{"formula": "tetragonal RuPdGa2 intermetallic", "sg": "P4/mmm", "case": "(110) face, film 4.3 angstroms in thickness", "xc": "mBEEF", "remark": "doubtful", "D(E) averaged from about 0.2 eV below to about 0.2 eV above E_F [states/eV per atom]": 0.771}
{"formula": "orthorhombic La2AlSi (lanthanum aluminum silicide)", "sg": "Pmc2_1", "xc": "OFR2", "remark": "doubtful: it includes the strain energy of another functional's geometry", "formation enthalpy [eV/atom]": -0.63}
{"formula": "hexagonal La3AuAl3Si2 (lanthanum gold aluminum silicide)", "sg": "P-62m", "case": "(10-10) face, film 18.7 angstroms in thickness", "xc": "DFT-PBEsol", "WF [eV]": 2.46}
{"formula": "cubic ScIrBi intermetallic", "sg": "F-43m", "case": "(110) face, film 4.5 angstroms in thickness", "xc": "DFT-PBEsol", "D(E) averaged from about 0.2 eV below to about 0.2 eV above E_F [states/eV per atom]": 1.025}
{"formula": "tetragonal Sr5Ge3 (strontium germanide)", "sg": "I4/mcm", "case": "As_Ge center (9-fold site), 1 out of 12", "xc": "r2SCAN+SOC", "D(E) averaged from about 0.4 eV below to about 0.4 eV above E_F [states/eV per atom]": 0.324}
{"formula": "hexagonal Hf3GaN2 (hafnium gallium nitride)", "sg": "P6_3/mmc", "case": "C_i^{0} center, supercell size: 48 atoms, reference: pure elements", "xc": "r2SCAN+SOC", "remark": "doubtful: it includes the strain energy of another functional's geometry", "defect formation energy [eV]": 2.06}
{"formula": "ZrTiTe3", "sg": "P21/m", "xc": "DFT-PBEsol", "remark": "without LO-TO splitting", "ω_max(Γ) [cm-1]": 276}
{"formula": "tetragonal CaVF4 (calcium vanadium fluoride)", "sg": "I4_1md", "case": "Cl_F center (next to 1 Ca and 2 V), 1 out of 16", "xc": "DFT-HSE06", "cell parameter along the c axis [angstrom]": 6.860, "doped-site bond distance d_avg, averaged over the 3 nearest neighbours [angstrom]": 2.485, "relative change in volume per atom [%]": 3.238}
{"formula": "hexagonal La3TiBi5 intermetallic", "sg": "P6_3/mcm", "xc": "PET-OMat-S (machine-learned potential)", "formation enthalpy [eV/atom]": -0.77}
{"formula": "TiCoAl2", "sg": "R3m", "case": "(11-20) surface, 8.5 Å film", "xc": "DFT-r2SCAN", "WF [eV]": 3.54}
{"formula": "cubic BaCaRuAlO6", "sg": "F-43m", "xc": "DFT-HSE06", "remark": "not the ground state; doubtful: the cell and its end members may not have kept one structure", "formation energy referenced to the Fm-3m phases of Ba2RuAlO6 and Ca2RuAlO6 [meV atom⁻¹]": 22.27}
{"formula": "cubic Sb4SiS8", "sg": "F-43m", "xc": "DFT-HSE06", "formation enthalpy [eV/atom]": -0.30}